{"formula": "RuPd2NiSi4", "sg": "Pm", "case": "+2.4% uniaxial strain along [100]", "xc": "DFT-PBEsol", "unit-cell parameter a [Å]": 5.732, "lattice parameter b [Å]": 3.079, "lattice constant c [Å]": 6.148, "ρ_calc [g/cc]": 7.422, "mean nearest-neighbour (NN) spacing [Å]": 2.373, "shortest Ni nearest-neighbour distance [Å]": 2.320}
{"formula": "ordered W0.5Mo0.5S0.5Se1.5", "sg": "P3m1", "case": "+2% biaxial strain in the (0001) plane", "xc": "PBE+D3(BJ)", "unit-cell parameter a [Å]": 3.310, "lattice constant c [Å]": 12.51, "ρ_calc [g/cc]": 7.678, "mean nearest-neighbour (NN) spacing [Å]": 2.503, "shortest Se nearest-neighbour distance [Å]": 2.533, "longest Se bond length in the first coordination shell [Å]": 2.550}